DFT results

Q: What does r2SCAN+U give for Li4Ni3Sn3Sb2O16 (No. 8)?
A: The theoretical band gap is 1.3 eV.

Task: estimate the HSE06 result for Gd3CdAlS7 (gadolinium cadmium aluminum sulfide) (No. 173).
Answer: theoretical band gap 3.3 eV

Task: estimate the r²SCAN result for AcPd2Al5 intermetallic (No. 71).
Answer: theoretical band gap 0.0 eV

Task: estimate the r2SCAN+D4 result for SbTeSe (No. 12).
Answer: theoretical band gap 0.1 eV

Task: estimate the HSE06 result for Hg2CdTe2S (Imm2).
Answer: theoretical band gap 0.4 eV

Q: What does r²SCAN give for Ti4CN3 (No. 221)?
A: The theoretical band gap is 0.0 eV.

Q: What does HSE06 give for ZnSc3N2 (zinc scandium nitride) (No. 194)?
A: The theoretical band gap is 0.0 eV.

Q: What does evGW0 give for Cd3BeTe4 (P-43m)?
A: The theoretical band gap is 2.5 eV.

Task: estimate the G0W0 with spin-orbit coupling result for AgSbBr4 (P2/c).
Answer: theoretical band gap 3.5 eV

Task: estimate the HSE06 result for Cd3BeSe4 (cadmium beryllium selenide) (No. 215).
Answer: theoretical band gap 2.1 eV

Q: What does r²SCAN give for Ta2FeAl3 intermetallic (No. 194)?
A: The theoretical band gap is 0.0 eV.

Q: What does DD-r2SCANH with spin-orbit coupling give for LiMg6GaO8 (lithium magnesium gallium oxide) (No. 123)?
A: The theoretical band gap is 6.2 eV.

Q: What does HSE06 give for Y2ZnSe4 spinel?
A: The theoretical band gap is 1.1 eV.

Q: What does optB86b-vdW give for GeAs2Se4 (R-3m)?
A: The theoretical band gap is 0.3 eV.

Task: estimate the HSE06 result for cubic perovskite KPaO3.
Answer: theoretical band gap 5.0 eV

Task: estimate the HSE06 result for InTaO3 (indium tantalum oxide) (No. 12).
Answer: theoretical band gap 2.5 eV